Simulation summary

amorphous Si2N2O substrate exposing 1.7 NH2, 3.4 OH and 3.4 NH sites per square nanometer, reaction O-H* + MoOCl4 → O-MoOCl3* + HCl, 1.18 nm² cell; rev-vdW-DF2//r2SCAN+rVV10 (remark: not checked against measurements; its edge-sharing tetrahedra may be unusually reactive; one patch of a glass that a learned potential made; the slab has a lower form); reaction energy from the separated reactants to the separated products: -0.41 eV
amorphous 4:1:1 indium-gallium-zinc oxide, O atom (bonded to 2 In and 2 Zn; 3.96 Å from the defect) at interstitial H (charge +1; as a hydroxyl; nearest metals Zn at 2.5 Å, In at 2.6 Å, Ga at 2.6 Å, In at 2.7 Å and In at 3.0 Å); r2SCAN meta-GGA (remark: not checked against measurements; a learned potential made the glass; without the cell's charged background, about 0.2 eV higher per unit of positive charge; with the core hole its sign may differ); initial-state contribution to the O 1s binding energy shift from the average over O atoms in the defect-free film: -0.08 eV; initial-state O 1s core-level binding energy shift relative to the same atom in the defect-free structure: -0.07 eV
adsorbed SiH4 on bare Mo(110), coverage 0.89 per nm², intact; vdW-DF2 (remark: the same calculation in r2SCAN+rVV10 missed its lab check; partly dissociated, with a bond stretched by over 18%; at best metastable, as a reacted form is lower in r2SCAN+rVV10); binding energy to the surface (negative if bound): -1.28 eV
splitting of the germanium–hydrogen bond of GeH2(SiH3)–H (a cluster mimicking SiGe) by HF dissolved in water, 3 further explicit waters, etchant at 1 mol/L, direct path with no adduct; PBE0-D3(BJ)/SMD//B3LYP-D4 (remark: this method missed its lab check; ωB97M-V's barriers for Ge and SiGe are far above those from measured etch rates); ΔG‡(25 °C, largest rise from reactants or any earlier minimum): 141.8 kJ/mol; log10 of the Eyring rate constant per bond (s⁻¹) at 25 °C and 1 M etchant: -12.0
wurtzite AlN, Ge-for-Al substitution adjacent to an O-for-N substitution, charge -2, Cs symmetry; RPBE at r2SCAN's lattice; mean O–Al distance over 3 neighbors of the defect O atom in a 72-site cell with one k-point: 1.812 Å
wurtzite ZnO (space group P63mc, hexagonal), N-for-O substitution, net spin 1 μB at charge 0 and 0 μB at charge -1; DD-r2SCAN (remark: this level is far from its measurements; such values missed their lab check); full width at half maximum of the emission band at 0 K for hole capture at charge -1: 0.39 eV
monoclinic ZrO2, Hg-for-Zr substitution, net spin 0 μB at charge +2 and 1 μB at charge +1; HISS (remark: such values missed their lab check); Eem for electron capture at q = +2 (vertical, if radiative): 3.84 eV
tetragonal (P42/nmc) Hf0.5Zr0.5O2 with Ga on 6.25% of the cation sites and compensating vacancies on 1.56% of the O sites, clamped to the polar phase's (001) plane at -1% biaxial strain, in its own lowest orientation, one quasi-random Hf15Zr15Ga2O63 cell; r2SCAN+rVV10; cell volume per cation: 32.78 Å^3; σ∥ (mean in-plane stress, tensile positive): -3.4 GPa
Y-doped wurtzite GaN with Y on 8.33% of cation sites, (0001) film at -3% biaxial strain, one quasi-random Ga44Y4N48 cell, single domain; DFT-LDA (remark: the same calculation in r2SCAN+rVV10 missed its lab check); d33,f along the film normal: 1.56 pm/V
MoCl3 bound to the silicon-terminated (10-11) face of hexagonal-phase MoSi2; RPBE//rev-vdW-DF2 (remark: the same calculation in rev-vdW-DF2 missed its lab check on binding energies; the surface itself rearranges; some starts fell apart, so it may be short-lived); ΔG_ads (harmonic approximation, 200 °C, 10 Pa): -0.59 eV; ΔG_ads (harmonic approximation, 300 °C, 10 Pa): -0.29 eV; ΔG_ads (harmonic approximation, 400 °C, 10 Pa): 0.00 eV
single gas-phase pair of neutral Zr and Tl atoms, lowest electronic state found, spin-unrestricted; scalar-relativistic CCSD(T) (remark: unlike r2SCAN's); twice the total spin projection (2S_z) at 1.8 Å: 1; twice the total spin projection (2S_z) at 2 Å: 1
surface reaction CuCl(ads) + H(ads) → Cu(ads) + HCl(ads) on Cu(111); harmonic transition-state theory on rev-vdW-DF2 (remark: this method missed its lab check on barriers; only an estimate, as no saddle converged); log10 of the forward rate constant in s⁻¹ at 200 °C, per site at unit coverages: 1.8; log10 of the forward rate constant in s⁻¹ at 300 °C, per site at unit coverages: 4.1; log10 of the forward rate constant in s⁻¹ at 400 °C, per site at unit coverages: 5.6; log10 of the reverse rate constant in s⁻¹ at 300 °C, per site at unit coverages: 12.4
ZnInGaO4 (space group R3m, rhombohedral), Au-for-Ga substitution, ordered model, neutral, 1e20 defects/cm³; HSE06 (partly with r2SCAN force constants) + T-matrix and Boltzmann transport (remark: the same calculation in r2SCAN missed its lab check; the real, disordered material conducts heat much less well); κ_lat perpendicular to c at 300 K: 19.0 W/(m K); lattice thermal conductivity along the c axis at 300 K: 15.0 W/(m K)
Si–N scission reaction between F⁻ and a water-solvated silicon nitride cluster (Si(NH2)2F-NHSiH3), 4 further explicit waters, etchant at 1 mol/L, a second alternative to the lowest path found, associative path; ωB97M-V/C-PCM//B3LYP-D4 (remark: this method missed its lab check; ωB97M-V's Si-N barriers are far below those from measured etch rates); ΔG‡(25 °C, largest rise from reactants or any earlier minimum): 88.3 kJ/mol
SiH3Cl adsorbed at the (011) face of IrSi with Si termination (axis convention b < a < c); detailed balance with unit sticking on r2SCAN+rVV10//rev-vdW-DF2 (remark: the same calculation in rev-vdW-DF2 missed its lab check on binding energies; some starts fell apart, so it may be short-lived); log₁₀ of the desorption rate coefficient in s⁻¹ at 200 °C: 10.6; log₁₀ of the desorption rate coefficient in s⁻¹ at 300 °C: 11.2; log₁₀ of the desorption rate coefficient in s⁻¹ at 400 °C: 11.7
amorphous 2:1:2 indium-gallium-zinc oxide, In atom (with a share of the trapped electrons; neighbours O at 2.14, 2.15, 2.20 and 2.34 Å; nearest metal Ga at 2.69 Å; 1.87 Å from the defect) at an O vacancy holding one H (charge -1; as H on metal; the missing O was bonded to 1 In, 1 Ga and 2 Zn; nearest metals Ga at 1.5 Å, In at 1.9 Å, Zn at 2.2 Å, In at 3.0 Å and In at 3.6 Å); LAK ΔSCF on r2SCAN geometries (remark: not checked against measurements; a learned potential made the glass; metals trap two of the electrons, and in HSE06 such forms are almost never as stable as charge +1; without the cell's charged background, about 0.2 eV higher per unit of positive charge); In 3d core-level binding energy shift relative to the In average in the defect-free film: -0.23 eV
Rh atom inserted into amorphous Ti38B25N37, relaxed from the largest voids, mean over sites; r2SCAN meta-GGA (remark: this method missed its lab check; a learned potential made the glass; some hops end in hardly any well; single hops understate the barrier to diffusion); activation energy of the lowest-barrier elementary jump: 1.07 eV; saddle-point energy of the lowest-barrier hop relative to bulk Rh: 1.20 eV
the gas-phase reaction AsHCl2 → AsCl2 + H; a collision-limit estimate on r2SCAN-D4//PBE0-D3(BJ) (remark: not checked against measurements); log₁₀ of the upper-bound high-pressure-limit rate coefficient in s⁻¹ at 200 °C: -12.7; log₁₀ of the upper-bound high-pressure-limit rate coefficient in s⁻¹ at 300 °C: -7.6; log₁₀ of the upper-bound high-pressure-limit rate coefficient in s⁻¹ at 400 °C: -4.0
polar orthorhombic (Pca21) Hf0.5Zr0.5O2 with Sc on 6.25% of the cation sites and compensating vacancies on 1.56% of the O sites, clamped to the polar phase's (111) plane at -1% biaxial strain, in its own lowest orientation, one quasi-random Hf15Zr15Sc2O63 cell; HSE06 on r2SCAN+rVV10 geometries (remark: not checked against measurements); ΔE_HOMO relative to the polar Pca2_1 film, aligned at the anions: 0.00 eV; conduction-band-minimum shift from the polar Pca21 film's value, anion-aligned: 0.01 eV
low quartz (SiO2), F at an interstitial site adjacent to H at an interstitial site, in its lowest form at each charge; DD-r2SCAN (remark: not checked against measurements); donor level (1+/0) above Ev: 1.71 eV; dε(+1/0)/dP, referenced to the VBM: 144 meV/GPa; pressure derivative of the (+1/0) level depth below the conduction-band minimum: -15 meV/GPa
C2/m β-Ga2O3 with 1.11% H substitution on the O sublattice (6.3×10²⁰ dopants/cm³), periodic array of neutral dopants, site beside 3 Ga (1 of them tetrahedral), at the undoped r2SCAN lattice, site symmetry m, no spin-orbit coupling; r2SCAN meta-GGA (remark: not checked against measurements; another form is close in energy, and other methods may prefer it); doping-induced valence band edge shift (aligned at the host cores): -0.018 eV; unfolded spectral weight of the valence band maximum: 95 %; projection of the VBM state onto H: 0.0 %; energy shift of the bottom of the conduction band on doping, with the cores of the host atoms lined up: 0.063 eV; Bloch character retained by the conduction band edge: 97 %; projection of the CBM state onto H: 0.8 %
vacuum-separated HfO2 (010) slab containing 6 cation layers and constructed from the monoclinic structure (space group P21/c), with 1 H2O taken up on each face per 26 Å² cell; HSE06 on r2SCAN+rVV10 geometries (remark: the same calculation in r2SCAN+rVV10 missed its lab check); surface energy σ (mean of both faces, relative to the crystal and free H2O at 0 K): 0.67 J m-2; binding energy per adsorbed H2O relative to the pristine film (negative for favorable binding): -1.260 eV
W(110)–amorphous SiO2–W(110) junction with O added at an areal density of 1.8 nm⁻², W atom (bonded to 2 O at 2.14 Å and 9 W at 2.64 to 3.20 Å; in the electrode's outer plane) in a stack; LAK ΔSCF on r2SCAN geometries (remark: atoms' shifts narrowly missed their lab check; one small model of the interface; the stack has a lower, rebuilt form); W 4f7/2 XPS peak position in binding energy (EF = 0, calibrated to one measured peak): 31.25 eV; ΔBE (W 4f, vs. electrode-interior mean): 0.07 eV
ionization of the monoanion [CrF4(H2O)2]⁻ to the dianion [CrF4(OH)(H2O)]²⁻ and H⁺ in aqueous media; ωB97M-V/SMD//B3LYP-D4 with 12 explicit outer waters (remark: this method missed its lab check; the method's mean absolute error on like measurements is 1.6 log units); acid ionization constant (pK_a) at 25 °C: 9.7; standard-state reaction Gibbs free energy (25 °C): 55.4 kJ/mol